Within HSE06 ΔSCF, a Si atom (bonded to 1 H at 1.48 Å, 2 Si at 2.32 to 2.33 Å and 1 Ge at 2.38 Å; bonded to the added H; 1.6 Å into the Si0.75Ge0.25 from the Si0.75Ge0.25/SiO2 interface at the channel's upper face) at a Si vacancy with added 3 H (charge 0; spin moment 1 μB; 2.9 Å into the Si0.75Ge0.25 from the Si0.75Ge0.25/SiO2 interface at the channel's upper face) in a stack of HfO2/SiO2 on Si0.75Ge0.25(001) pseudomorphically strained to Si (remark: atoms' shifts narrowly missed their lab check; one small model of the interface; the alloy is an ordered stand-in; the mean of any spin-split line; the frozen core made Si's shifts 12% too large in test molecules) is found to have a Si 2p binding energy shift with respect to the same atom without the defect of -0.01 eV.

A pair made of a Ti dopant on an Al site and a Sc dopant on an Al site in wurtzite aluminium nitride [P6_3mc] (charge -1, spin 1, about Cs symmetry, nucleus: Sc with 4 N at 2.05 to 2.09 Å, part of the defect, 2.85 Å from the atom with the most spin) was studied in DD-PBE0 on HSE06 geometries, where its spin-up minus spin-down electron count in the atom's Voronoi cell equals 0.199 electrons.

Within hybrid DFT (HSE06), an added F atom (bonded to 1 Si at 1.57 Å; 4.8 Å into the amorphous SiO2 from the interface) at a Si dangling bond (backed by three O) with added F (charge 0; 4.6 Å into the amorphous SiO2 from the interface) in a stack of SiO2-on-silicon system with (110) substrate orientation (remark: one small model of the interface) is found to have an IAO-derived net atomic charge q(F) in the ground state of -0.54 e.

Within ωB97M-V//ωB97X-D3(BJ), the gas-phase protolysis SiH2(N(CH3)2)(OH) + H2O → SiH(N(CH3)2)(OH)2 + H2 is found to have a heat of reaction ΔH at 298 K of -108.3 kJ mol⁻¹, a Gibbs free energy of reaction at 100 °C and 1 bar of -96.6 kJ mol⁻¹, a Gibbs free energy of reaction at 200 °C and 1 bar of -93.9 kJ mol⁻¹, a Gibbs free energy of reaction at 300 °C and 1 bar of -91.5 kJ mol⁻¹ and a Gibbs free energy of reaction at 400 °C and 1 bar of -89.3 kJ mol⁻¹.

Within DFT (r2SCAN), Cu substituting for Al at the Σ7 (321)[-111] symmetric tilt grain boundary in CsCl-type NiAl (Al substitutional site, 0.6 Å off the boundary plane, 1 solute/0.92 nm²) (remark: not checked against measurements) is found to have an energy change on moving the solute from a substitutional site in bulk NiAl to the segregation site of -0.12 eV.

Cd_B at the As core of the 30° Shockley partial dislocation in cubic boron monoarsenide [F-43m] (Burgers vector 1/6⟨112⟩, line along ⟨110⟩, glide plane (111), core structure: glide set, with its core atoms paired along the line, one defect per 13.5 Å of line) was studied in DFT (r2SCAN), where its distance between Cd and its closest neighboring atom at the core, charge -1 equals 2.43 Å, its Löwdin atomic charge of Cd at the dislocation core (defect charge state -1) equals 1.31 e, its distance of the lowest-energy site from the dislocation core centre, charge state -1 equals 2.7 Å and its excess Voronoi volume, in the undecorated dislocation core, of the lowest-energy site for defect charge -1 equals 6.0 %.

Within LAK on r²SCAN geometries, an O atom (bonded to 1 In and 3 Zn; 2.96 Å from the defect) at an O vacancy holding one H (charge -1; as H on metal; the missing O was bonded to 3 In; nearest metals In at 2.1 Å, In at 2.2 Å, In at 2.3 Å, Zn at 3.1 Å and Zn at 3.2 Å) in amorphous In-Zn-O with In:Zn = 1:1 (remark: such values missed their lab check; a learned potential made the glass; it may ionize in a larger cell; metals trap two of the electrons, and in HSE06 such forms are almost never as stable as charge +1) is found to have a ¹⁷O quadrupole coupling C_Q (eQV_zz/h) of -1.38 MHz.

a single Ir atom adsorbed on monolayer WSe2 was studied in r²SCAN+rVV10, where its nearest Se neighbor distance in the transition-state geometry of the most favorable hop equals 2.24 Å, its transition-state height above the clean surface's topmost atom, for the lowest-barrier hop equals 1.88 Å, its QTAIM (Bader) charge at the saddle point of the lowest-barrier hop equals -0.12 e and its absolute Hirshfeld spin moment of the adatom at the saddle point of the easiest hop equals 0.96 μ_B.